* Cl adsorbed on clean Ge(100)-p(2×2) with tilted dimers, 9.4 atoms/nm², reaction HCl(g) → Cl(surface) + 1/2 H2(g), 1.28 nm² cell: HSE06//r2SCAN+rVV10 (remark: r2SCAN+rVV10 missed its lab check on metals; a rebuilt layer, which a real surface needn't reach) ΔEr averaged over coverage from 0 to this value -0.69 eV
* Rh(111) surface carrying 1.3 adsorbed fluorine atoms per nm², with no termination before adsorption, reaction 1/2 F2(g) → F(surface), 0.75 nm² cell: RPBE//r2SCAN+rVV10 (remark: r2SCAN+rVV10 missed its lab check; its electronic state is in doubt; r2SCAN+rVV10's magnetism here may be an artefact) ΔEr averaged over coverage from 0 to this value -2.20 eV